Simulation summary

compound & symmetry & case & functional & remark & formation energy [eV per atom] & experiment \\
\hline
ZrSnS$_{3}$Se & No. 156 & - & r²SCAN & doubtful: it includes the strain energy of another functional's geometry & -1.12 & - \\
SnO$_{2}$ & No. 152 & - & PBE+D3 & doubtful: it includes the strain energy of another functional's geometry & -1.37 & SnO2 (tetragonal, P42/mnm): formation enthalpy = -580.7 kJ/mol (298 K) \\
In$_{2}$Al$_{2}$P$_{3}$Sb & No. 38 & Ima2 order & GGA-PBEsol & - & -0.25 & - \\
Al$_{2}$Co & No. 164 & - & GGA-PBE & doubtful: it includes the strain energy of another functional's geometry & -0.24 & - \\